First-principles data

LaYRu2Co2B4 [#21] by r2SCAN => mean distance from Y to its 18 nearest neighbours 3.126 Å